## B2 Cr2 In1 (Cmmm)
PBEsol+DMFT results
largest long-lived d-shell local moment in the paramagnetic state: 0.395 μ_B
max. d-shell μ_inst: 1.962 μ_B
ratio of the quasiparticle effective mass to the band mass: 1.407

## Ba1 Br1 Cl1 H1 (Pm), under biaxial strain of +1% in the (001) plane
r²SCAN+D4 results
static dielectric constant ε0: 8

## Al1 Fe2 Ge1 (P4/mmm)
DFT-LDA results
magnetic moment: 0.0 Bohr magnetons per atom

## ordered Ta₀.₇₅Nb₀.₂₅CoGe (P4̄3m), uniaxial [110] strain of +0.5%
r²SCAN results
remark: without LO-TO splitting
highest optical phonon frequency at Γ: 319 cm-1